DFT results

We ran r²SCAN on 2H-CuGaO₂ [P6₃/mmc] and found that its effective longitudinal optical phonon frequency is 71 meV. When tetragonal CuIn₅Se₄S₄ [P4̄2m] is calculated with r2SCAN with spin–orbit coupling (remark: The undoped crystal's own electrons and holes change the coefficient by 10 μV/K or more up to 10¹⁹ per cm³ at 600 K and up to 10²⁰ at 900 K, and the second set's often at heavier doping and lower temperature too. Those values, of which some even have their sign reversed, hang on the gap, and on giving electrons and holes the same relaxation time. r2SCAN usually makes a gap too narrow. HSE06 gives these bands a gap of 1.34 eV; The holes are so heavy that they may hop rather than move in bands, which the calculation assumes), the σa/τ (undoped, 600 K) is 0.036 ×10¹⁸ per Ω m s, the σa/τ (undoped, 900 K) is 0.42 ×10¹⁸ per Ω m s, the intrinsic σ/τ along c at 600 K is 0.033 ×10¹⁸ per Ω m s and the intrinsic σ/τ along c at 900 K is 0.38 ×10¹⁸ per Ω m s. When monoclinic TlZnAsO₄ [P2₁] is calculated with r²SCAN (remark: without LO-TO splitting), the highest optical phonon frequency at Γ is 867 cm^-1. When YbAlO3 [Pnma] (at 300 K) is calculated with r²SCAN, the κL is 10 W/m-K, the lattice thermal conductivity κ_pure of isotopically pure material is 10 W/m-K, the lattice thermal conductivity of a polycrystal with 100 nm grains is 5.9 W/m-K, the lattice contribution to the thermal diffusivity is 3.4 mm²/s, the constant-volume heat capacity is 3.03 MJ/(m³ K) and the anharmonic phonon linewidth as a percentage of phonon frequency (weighted by heat capacity) is 1.5. When Zn2Ga2O5 [R3m] is calculated with r²SCAN, the barrier height for polarisation switching, upper bound is 133 meV per atom, the upper bound on the polar well depth is 122 meV per atom and the excess energy of the non-polar reference phase over the polar crystal is 122 meV per atom. When tetragonal BaRh₂P₂ [I4/mmm] is calculated with r²SCAN, the plasma frequency is 4.3 eV, the rms Fermi velocity is 0.47 ×10⁶ m/s, the logarithmic average phonon frequency ω_log is 17 meV, the Allen–Dynes root-mean-square phonon frequency ω2 is 24 meV, the λ⟨(ħω)²⟩ is 300 meV² and the phonon energy at which the cumulative electron-phonon coupling λ(ω) reaches half its total is 18 meV. When orthorhombic Ti₂VSi₆ [C222] is calculated with r²SCAN, the plasma frequency is 4.2 eV, the rms Fermi velocity is 0.54 ×10⁶ m/s, the logarithmic average phonon frequency ω_log is 32 meV, the Allen–Dynes root-mean-square phonon frequency ω2 is 35 meV, the λ⟨(ħω)²⟩ is 310 meV² and the phonon energy at which the cumulative electron-phonon coupling λ(ω) reaches half its total is 33 meV. When orthorhombic Cu₃VTe₂Se₂ [Cmm2] (at 600 K) is calculated with r²SCAN, the phonon thermal conductivity along the a axis is 2.9 W/m-K, the lattice thermal conductivity along the b axis is 2.7 W/m-K and the lattice thermal conductivity along [001] is 2.6 W/m-K.